* ScSbSe3 [P21/m, no. 11]: vdW-DF3-opt2 hole eff. mass (directional harmonic avg.) 0.682 m_e
* CSe2 [P42/mnm], at 2 GPa: LDA (remark: doubtful) hole eff. mass (directional harmonic avg.) 0.536 m_e